DFT results

MoNb3S8Tm(0001) surface (space group P63/mmc) by RPBE => adsorption energy of intact CO2 (RPBE) -0.87 eV
Ba2In2Pd3PtTl2(100) surface (space group Pm) by RPBE => adsorption energy of intact CO2 (RPBE) -0.72 eV
Cr2FeLiMgO8V(001) surface (space group C2/m) by RPBE => adsorption energy of intact CO2 (RPBE) -0.52 eV